Calculated properties

Formula, Space group, Theory, Calculated band gap [eV], measured
SiSe2, P-3m1, HISS, 1.23, SiSe2 (phase not stated): band gap = 2.4 eV
CdSb2SeSCl2, Cm, HSE06, 0.00, -